Computed values

Within LDA, the (010) surface of CrGa2Sb2 [Ibam] (17.5 Å film) is found to have a density of states within about 0.2 eV of the Fermi level of 0.226 states/eV per atom, a spin polarisation near the Fermi level of 21.50 % and a largest spin moment on one atom of 2.024 μB.
Pb substituting for In in PtIn2 [Fm-3m] (1 in 16) was studied in LDA, where its density of states within about 0.4 eV of the Fermi level equals 0.434 states/eV per atom.
the nickel(II) tungstate(010) surface [P2/c, no. 13] (11.2 Å thick film) was studied in r2SCAN+rVV10 (remark: not the ground state; doubtful: it includes the strain energy of another functional's geometry), where its surface energy equals 1.35 J/m2.
Within r2SCAN, Ni7Fe [I4/mmm, no. 139] is found to have a lattice constant a of 3.495 Å and a lattice constant c of 13.98 Å.
Within HSE06, InAl2C [C2/m] is found to have a density of states within about 0.4 eV of the Fermi level of 0.110 states/eV per atom.
Al3Zn6Au2AgLa12 [C2, no. 5] was studied in PET-OMAD-S (machine-learned potential) (remark: doubtful: this method may have relaxed the cell to another structure than the given one), where its formation energy equals -0.45 eV/atom.
La3Ru2Zn9 [C2/m] was studied in r2SCAN+rVV10, where its density of states within about 0.4 eV of the Fermi level equals 0.595 states/eV per atom.
Sr4Cd2Bi3Sb [Cm] was studied in HSE06, where its density equals 6.243 g/cm³, its mean distance to the nearest neighbour equals 3.126 Å, its lattice constant a equals 18.28 Å, its lattice constant b equals 4.860 Å, its lattice constant c equals 7.929 Å and its β of the conventional cell equals 90.20 °.
A N dopant on an O site (N_O) (site 2 of 4) in Sc2Ba2O5 [C2/c, no. 15] (sublattice concentration 1/20) was studied in PBEsol (remark: doubtful), where its calculated widest gap near the Fermi level equals 2.856 eV.
Within TM, CuAuY2Si2 [P-6m2, no. 187] is found to have a density of states within about 0.4 eV of the Fermi level of 0.470 states/eV per atom.
Within PET-MAD-S 1.6+D3(BJ) (machine-learned potential), Si substituting for P in In4PAs3 [Pm] (1 in 4) is found to have a substitution energy of 1.56 eV.
Within r2SCAN, Zn2GeO4 [R-3] is found to have a calculated band gap of 2.73 eV. In the lab, Zn2GeO4 (R-3) shows a band gap of 4.68 eV.